DFT results

When RbCeNi2As2 (space group P-3m1) is calculated with DFT (r2SCAN), the energy of formation is -0.75 eV/atom. When RuYSi (space group Pnma) is calculated with PBEsol, quasi-harmonic to first order, the mean linear thermal expansion at 300 K by PBEsol is 8.3 10⁻⁶/K, the mean linear thermal expansion from 300 to 1000 K by PBEsol is 9.0 10⁻⁶/K, the mean Grüneisen parameter at 300 K by PBEsol is 1.58 and the thermal pressure coefficient at 300 K by PBEsol is 3.50 MPa/K. We ran DFT (r2SCAN) on ZrGeSb (space group Pnma) and found that its net moment is 0.00 μB/atom. When elpasolite LaNaCs<sub>2</sub>I<sub>6</sub> is calculated with DFT (r2SCAN), the energy of formation is -1.73 eV/atom.